Calculated properties

compound & symmetry & system & theory & result \\
\hline
NaMnO$_{2}$ & #2 & -2% biaxial strain in the (001) plane & MACE-MPA-0+D3(BJ) (machine-learned potential) & strain energy per atom 9.077 meV per atom; direction-averaged in-plane stress σ$_{ip}$ (positive for tension) -6.822 GPa \\
AlNbO$_{4}$ & #2 & - & MACE-MPA-0 (machine-learned potential) & cell volume per atom 12.9 Å³ per atom \\
In$_{3}$GaAl$_{2}$N$_{6}$ & #8 & - & PET-OMat-S (machine-learned potential) & incompressibility 144 GPa \\
NbSiAs & P4/nmm & - & DFT (LDA) & density of states within about 0.2 eV of the Fermi energy 0.200 states/eV per atom \\